Simulation summary

| compound | case | method | remark | result |
|---|---|---|---|---|
| Y2Si2O7 with an amorphous structure | reaction Si-O + NH3 → Si-NH2 + H-O of one molecule with one Si-O bond, at one 1.64 Å bond picked as typical, with the attacked Si bonded to 4 O, and the leaving O to 2 Si and 1 Y at angles of 101° and 121° to the bond | r²SCAN+rVV10 | a learned potential made the glass; other bonds change too; the highest of 2 saddles; rough, as the saddle's unstable mode wasn't resolved; includes a lasting rearrangement of the glass | zero-point correction to the transition-state energy (relative to the free gas and the empty glass) 0.12 eV |
| La2Si2O7 with an amorphous structure | reaction Si-O + H2 → Si-H + H-O of one molecule with one Si-O bond, at one 1.59 Å bond picked for a low transition state, with the attacked Si bonded to 4 O, and the leaving O to 1 Si and 2 La at angles of 94° and 114° to the bond | r²SCAN+rVV10 | a learned potential made the glass; other bonds change too; the attacked bond doesn't fully break | zero-point correction to the transition-state energy (relative to the free gas and the empty glass) 0.16 eV; zero-point correction to the reaction energy (from the free gas and the empty glass) 0.26 eV |
| As2Se3 with an amorphous structure | reaction As-As + HF → As-F + H-As of one molecule with one As-As bond, at one 2.46 Å bond picked as typical, with the attacked As bonded to 2 Se and 1 As, and the leaving As to 2 Se and 1 As at angles of 88° and 105° to the bond | r²SCAN+rVV10 | a learned potential made the glass; the highest of 2 saddles | zero-point correction to the transition-state energy (relative to the free gas and the empty glass) -0.06 eV |
| fluorinated (111) surface of cubic bixbyite In2O3, 3.4 F atoms/nm² | ligand transfer F* + HBr → Br* + HF, which hands Br to a top In atom (originally bonded to 3 O and 3 F), 1.78 nm² cell | r²SCAN+rVV10 | - | zero-point correction to the transition-state energy (relative to the separated reactants) 0.03 eV; zero-point correction to the reaction energy (from the separated reactants to the separated products) 0.06 eV |
| HfSiO4 with an amorphous structure | reaction Hf-O + HBr → Hf-Br + H-O of one molecule with one Hf-O bond, at one 1.99 Å bond picked for a low transition state, with the attacked Hf bonded to 5 O, and the leaving O to 1 Si and 1 Hf at an angle of 109° to the bond | r²SCAN+rVV10 | a learned potential made the glass; the attacked bond doesn't fully break | zero-point correction to the transition-state energy (relative to the free gas and the empty glass) 0.00 eV |
| Al3O3N with an amorphous structure | reaction Al-O + H2 → Al-H + H-O of one molecule with one Al-O bond, at one 1.76 Å bond picked as typical, with the attacked Al bonded to 2 O and 2 N, and the leaving O to 3 Al at angles of 93° and 137° to the bond | r²SCAN+rVV10 | a learned potential made the glass; other bonds change too; the attacked bond doesn't fully break | zero-point correction to the transition-state energy (relative to the free gas and the empty glass) 0.16 eV; zero-point correction to the reaction energy (from the free gas and the empty glass) 0.26 eV |